Calculated properties

RuH$_2$(PF$_3$)$_4$* dissociation into RuH$_2$(PF$_3$)$_3$* and PF$_3$* on O-precovered Ru(0001) (7.5 O/nm²), A = 1.59 nm² / harmonic transition-state theory on optB88-vdW//rev-vdW-DF2 (remark: the same calculation in rev-vdW-DF2 missed its lab check on clean surfaces' barriers; an adsorbed state may be short-lived; it may split as it lands; an earlier saddle may be higher; may be too fast, as any rise to the separated fragments isn't counted; further bonds break past the saddle) / log10(k$_f$/s⁻¹) at 200 °C 10.1 / log10(k$_f$/s⁻¹) at 300 °C 10.5 / log10(k$_f$/s⁻¹) at 400 °C 10.8
In_6 on bare Si(100)-p(2×2) featuring buckled surface dimers, no passivation, lowest-energy geometry found, no chemical reaction with the support / HSE06+D3(BJ)//r2SCAN+rVV10 (remark: the same calculation in r2SCAN+rVV10 missed its lab check; the flat form isn't level) / energy gain per atom on clustering of isolated adatoms (positive if clustering is favourable) 0.41 eV / binding energy per atom relative to free atoms (positive = bound) 3.09 eV / dissociation energy into adsorbed 4-atom and 2-atom clusters 0.39 eV
substitutional Mo on Al sites at the Σ5 (310)[001] STGB in L1₂ Al$_3$Sc, 0.95 at/nm² of solute / RPBE (remark: not checked against measurements) / segregation energy from the same sort of site in bulk Al$_3$Sc (negative if bound) at the most stable site -1.38 eV
β-phase Si$_3$N$_4$(0001) with F at 6.0 per nm² and NH at 6.0 per nm², recoil ejection of NH from the surface, kick 25° from the outward normal at a random open azimuth to the group NH as a whole, which has 2 N-Si bonds to the surface and whose N lies 1.32 Å below the highest atom, 1.50 nm² cell at 0 K / PBEsol on r2SCAN geometries (remark: not checked against measurements) / energy required to fully detach neutral NH without re-optimisation of either fragment 7.86 eV